DFT results

According to r²SCAN, Y2ScInN (P4/mmm) has a daylight through a 10 nm film of 24 %, a width of hyperbolic range of 0.00 eV and a mean interband ε2 from 800 to 2500 nm of 7.8.